DFT results

Crystal; Symmetry; Theory; D(EF) [per eV per atom]
CoMoW; Fddd; DFT-r2SCAN; 0.68
CaPt6Ga4; P-6m2; DFT-r2SCAN; 0.32
Au12Ag3Cr; P4/mmm; DFT-r2SCAN; 0.29
PaRa3O6; R-3; DFT-r2SCAN; 0.45
Ag3Te2Se4; C2/m; r²SCAN+rVV10; 0.32
HoCo12B6; R-3m; DFT-r2SCAN; 0.59
La2NiRu2; Immm; DFT-r2SCAN; 0.70
Al7Ba2Ge; P-4m2; DFT-r2SCAN; 0.23
Pt3La3Ge; C2/m; DFT-r2SCAN; 0.73
Sm3Os2O10; P-1; DFT-r2SCAN; 0.21
SbAsP2; R3m; r²SCAN+rVV10; 0.14
La2MgIr4Sn3; P-4m2; DFT-r2SCAN; 0.58
AuCuZr; P-6m2; DFT-r2SCAN; 0.59
TiZr2Mg; P4/mmm; DFT-r2SCAN; 0.87
PtAgB; R-3m; DFT-r2SCAN; 0.11
BiInBa3; C2/m; r²SCAN+rVV10; 0.84
Sn4AuCu3La2; P-4m2; DFT-r2SCAN; 0.37
CuSrTe2Se4; I-42m; r²SCAN+rVV10; 0.42
Cr2IrB2; Pnnm; DFT-r2SCAN; 0.42
Y2CrIr3; R-3m; DFT-r2SCAN; 0.63
AlNiHf; P-62m; DFT-r2SCAN; 0.30
CdLa5Si2; I4/mcm; DFT-r2SCAN; 0.88
Al3PdSr3Si2; P-62m; DFT-r2SCAN; 0.40
SnRh6V; P4/mmm; DFT-r2SCAN; 0.59